Simulation summary

Formula	Symmetry	Theory	Mean atomic volume [A^3/atom]
Ga5P4As	No. 119	r²SCAN+SOC	20.7